TaN (No. 187), vacancy-mediated W diffusion, substituting for Ta, as a complex with a vacant Ta site by RPBE on r2SCAN geometries (remark: not checked against measurements) → solute-vacancy binding energy (positive if they attract) 0.23 eV
wurtzite Ga0.75Sc0.25N with La on 4.17% of the cation sites, stress-free, one quasi-random Ga34Sc12La2N48 cell, lowest unconstrained path found for polarization reversal in 48 formula units by r2SCAN+rVV10 → volume per cation site (at the transition state) 25.23 Å³, c/a ratio (at the transition state) 1.597, calculated band gap (at the transition state) 2.36 eV
intermediate in the aqueous cleavage of the Al-O bond of [Al(OH)3-OSi(OH)3]⁻ (a cluster model of a silicate of Al) by HCl, 3 further explicit waters, etchant at 1 mol/L, its parts already together, a path on which the metal first binds the new group; at this point: with the bond whole and a new group other than water on the metal by B3LYP-D4/C-PCM → Al-O distance (bond to the leaving group) 2.016 Å, Al-Cl distance (new bond) 2.428 Å, angle between the new bond and the bond to the leaving group 179 degrees
the gas-phase reaction AlMe2(acac) → AlMe(acac) + Me, acac: acetylacetonato by CCSD(T)//PBE0-D3(BJ) (remark: not checked against measurements) → bond dissociation enthalpy at 298 K 365.0 kJ/mol
clean Mo(110) surface, reaction C6H5* + H2 → C6H6 + H* at a full inhibitor layer of benzenethiol (bound by PhSH → C6H5* + S* + ½ H2; 2.0 per nm²), cell footprint 1.54 nm² by rev-vdW-DF2//r2SCAN+rVV10 (remark: r2SCAN+rVV10 missed its lab check on layers' densities and losses; a lower path may exist; the saddle may be that of another motion) → activation barrier (from the adsorbed state) 0.28 eV, transition-state energy (relative to the separated reactants) 0.20 eV, largest barrier from a minimum on the path itself 0.72 eV
single Ir atom on freestanding 1T-PtSe$_2$ monolayer with two Se vacancies at nearest sites on opposite faces by r2SCAN+rVV10 (remark: this method missed its lab check) → energy relative to the free atom (at the transition state for passing through) -4.68 eV, energy relative to bulk Ir (at the transition state for passing through) 2.91 eV, energy relative to an adatom on the pristine sheet (at the transition state for passing through) -0.85 eV
gaseous SiFI2, name: fluorodiiodosilyl radical by r2SCAN-D4//ωB97X-D3(BJ) → adiabatic ionization energy 7.66 eV
one Ru atom on free-standing monolayer 1H-NbS2 with one S vacancy in the upper face by rev-vdW-DF2 (remark: not checked against measurements) → barrier to pass through the sheet from its deepest site 1.86 eV
amorphous indium gallium zinc oxide with an atomic ratio of In:Ga:Zn = 2:2:1, O atom (bonded to 2 In and 1 Zn; 3.31 Å from the defect) at interstitial H (charge -1; as a hydroxyl; nearest metals Zn at 2.5 Å, In at 2.7 Å, Zn at 2.7 Å, In at 3.0 Å and Ga at 3.1 Å) by r2SCAN meta-GGA (remark: such values missed their lab check; a learned potential made the glass; metals trap two of the electrons, and in HSE06 such forms are almost never as stable as charge +1) → quadrupole coupling C_Q of ¹⁷O 5.67 MHz, field-gradient asymmetry η 0.24
monoclinic (P21/c) HfO2 with Al on 12.5% of the cation sites and compensating vacancies on 3.12% of the O sites, with the dopants filling adjacent cation planes in turn, normal to the polar phase's a axis, σ = 0, Hf$_{28}$Al$_4$O$_{62}$ supercell by DFT (PBEsol) (remark: not checked against measurements) → shortest edge of the pseudocubic cell 5.087 Å, middle edge of the pseudocubic cell 5.116 Å, longest edge of the pseudocubic cell 5.221 Å
α-cristobalite SiO2(101) with 4.9 single silanols per nm², Cl atom (in Cl4H2NSi2; bonded to Si; Cl-Si 2.05 Å) of the adsorbed product of the step O-Si(SiCl3)Cl2* + NH3 → O-Si(SiCl3)Cl(NH2)* + HCl (earlier: Si2Cl6 binds at O-H and loses Cl as HCl; SiCl3 = trichlorosilyl), coverage 0.61 per nm² by HSE06 ΔSCF on r2SCAN+rVV10 geometries (remark: not checked against measurements; the product may have lower forms) → core-level Cl 2p3/2 binding-energy shift (relative to Cl bonded to Si in gaseous Si2Cl6) -0.74 eV
non-crystalline InGaZnO$_4$ with 6.9 surface OH groups per square nanometer, reaction O-H* + MoO2Cl2 → O-MoOCl2(OH)*, cell footprint 1.16 nm² by optB88-vdW//r2SCAN+rVV10 (remark: r2SCAN+rVV10 missed its lab check on barriers; a lower path may exist; one patch of a glass that a learned potential made; the slab has a lower form) → transition-state energy (relative to the separated reactants) -1.08 eV